| formula | space group | method | formation enthalpy [eV atom⁻¹] |
|---|---|---|---|
| Sc2Fe7 intermetallic | C2/m, no. 12 | PET-OMat-S (machine-learned potential) | -0.13 |